reaction Ru(chd)(CO)3* → Ru(cyclo[CH2CHCHCHCHCH])(CO)3* + H* on Ru(0001) precovered with 3.8 NH per nm², 1.59 nm² cell, chd: 1,3-cyclohexadiene / RPBE//rev-vdW-DF2 / Ea from the adsorbed reactant 1.01 eV / apparent activation barrier, referenced to the gas-phase reactant 0.46 eV / transition-state destabilization relative to the clean surface, both energies referenced to the gas (positive = less stable) 0.74 eV